1. GST124 (space group No. 160), nanosheet, 1 layer: rev-vdW-DF2 cleavage energy E$_{cl}$ 0.40 J/m²
2. rhombohedral bismuth selenide, nanosheet, 1 layer: r²SCAN+D3(BJ) cleavage energy E$_{cl}$ 0.31 J/m²
3. In2SeS (space group Pm), sheet, 2 layers: PBE+D3(BJ) cleavage energy E$_{cl}$ 0.30 J/m²
4. 1T-titanium ditelluride, nanosheet, 1 layer: PBE+D3(BJ) cleavage energy E$_{cl}$ 0.64 J/m²
5. NbTe4W (space group Cm, monoclinic), isolated sheet, layer number N = 1: PBE+D3(BJ) cleavage energy E$_{cl}$ 0.67 J/m²
6. carbon (space group No. 166), nanosheet, 1 layer: rev-vdW-DF2 cleavage energy E$_{cl}$ 0.34 J/m²
7. beta-gallium telluride, nanosheet, 2 layers: LDA cleavage energy E$_{cl}$ 0.20 J/m²
8. Sn$_3$S$_2$Se$_4$ (space group No. 8), nanosheet, 1 layer: PBE+D3(BJ) cleavage energy E$_{cl}$ 0.35 J/m²
9. TiSnSe4 (space group C2/m), sheet, 2 layers: PBE+D3(BJ) cleavage energy E$_{cl}$ 0.42 J/m²
10. WSSe (space group No. 160), nanosheet, 1 layer: PBE+D3(BJ) cleavage energy E$_{cl}$ 0.59 J/m²
11. SnSSe (space group No. 156), nanosheet, 2 layers: LDA cleavage energy E$_{cl}$ 0.18 J/m²
12. MoSSe (space group No. 8), nanosheet, 2 layers: r²SCAN+D3(BJ) cleavage energy E$_{cl}$ 0.45 J/m²